Calculated properties

Formula; Space group; System; Functional; Remark; Result
Pb₄HfTiSn₂O₁₂; I4mm; -; MACE-MPA-0 (machine-learned potential); -; highest zone-centre vibration of the computed cell 738.9 cm⁻¹
Mg₃ZnSe₂S₂; Cmmm; -; PBEsol; -; highest zone-centre vibration of the computed cell 335.9 cm⁻¹
AlIn₂GaAs₄; P-42m; -; PBEsol; -; "highest zone-centre vibration of the computed cell 335.3 cm⁻¹; energy of mixing from In3GaAs4 and Al3GaAs4 in the P-43m structure 7.309 meV/atom"
MgZn4S2O3; Cm; -; r2SCAN; -; "highest zone-centre vibration of the computed cell 547.7 cm⁻¹; energy of mixing from MgZn4O5 and MgZn4S5 in the Imm2 structure 57.05 meV/atom"
ScCdGaC₂; P-4m2; -; MACE-MPA-0 (machine-learned potential); -; highest zone-centre vibration of the computed cell 532.2 cm⁻¹
BaSrZr₂O₆; Imm2; -; rigid-ion Morse (force field); -; "highest zone-centre vibration of the computed cell 944.2 cm⁻¹; energy of mixing from SrZrO3 and BaZrO3 in the Imma structure 9.073 meV/atom"
ordered BeSe₀.₇₅S₀.₂₅; P-43m; -; optB88-vdW; doubtful; highest zone-centre vibration of the computed cell 824.7 cm⁻¹
Sn₄InSb₃Se₁₀; Pm; -; PET-OMat-S (machine-learned potential); -; "highest zone-centre vibration of the computed cell 176.4 cm⁻¹; energy of mixing from Sn2Sb2Se5 and Sn2In2Se5 in the Cm structure 2.395 meV/atom"
zinc-blende AlP; F-43m; -; SevenNet-l3i5+D3(BJ) (machine-learned potential); -; highest zone-centre vibration of the computed cell 408.8 cm⁻¹
cesium magnesium fluoride; Pm-3m; -; PBEsol; -; highest zone-centre vibration of the computed cell 389.9 cm⁻¹
CaInAs; R3m; -; PBEsol; -; highest zone-centre vibration of the computed cell 214.6 cm⁻¹
aluminum fluoride; -; two-dimensional crystal; PBE; -; highest zone-centre vibration of the computed cell 721.5 cm⁻¹
Mg3ZnSnSiO8; R3m; -; r2SCAN; -; "highest zone-centre vibration of the computed cell 797.8 cm⁻¹; energy of mixing from Mg4SnSiO8 and Zn4SnSiO8 in the F-43m structure -2.575 meV/atom"
silicon ditelluride; I-42d; -; SevenNet-l3i5 (machine-learned potential); -; highest zone-centre vibration of the computed cell 378.9 cm⁻¹
HgZnSeSO8; Pm; -; SevenNet-l3i5 (machine-learned potential); -; highest zone-centre vibration of the computed cell 1102 cm⁻¹
Sn3Si; P-4m2; -; GFN1-xTB (tight binding); -; "highest zone-centre vibration of the computed cell 340.9 cm⁻¹; energy of mixing from Si and Sn in the Fd-3m structure 84.35 meV/atom"